Computed values

ThPd3 in Pm-3m by r2SCAN → modulus of rigidity 35 GPa, tensile modulus 97 GPa
Ga32As8P23N in #21 by r2SCANh → volume per atom 20.4 Å^3/atom
Na2Ir2O7 in #109, neutral oxygen-site vacancy, O-rich by r2SCAN → formation energy -1.40 eV
Na3WO5 in P21/c by r2SCAN+U → modulus of rigidity 20 GPa, tensile modulus 51 GPa
KHf4Ta5C8Sb2 in #166 by r2SCAN → D_calc 11.71 g/cm³, energy relative to competing phases 95 meV atom⁻¹, E_coh 7.34 eV/atom, DOS at the Fermi level 0.37 per eV per atom
Zr4Mn3Fe3Ni2 in #194 by r2SCAN → D_calc 7.41 g/cm³, energy relative to competing phases 57 meV atom⁻¹, E_coh 4.85 eV/atom, DOS at the Fermi level 0.80 per eV per atom
lambda-CoO2 by r2SCAN → bulk elastic modulus 114 GPa
Cu2HgSnSeS3 (110) surface in #8 by r2SCAN → surface energy 0.40 J m-2